First-principles data

compound; space group; system; method; computed energy gap [eV]
Sc4BC; Imma; 1 + 1 superlattice; DFT-r2SCAN; 0.00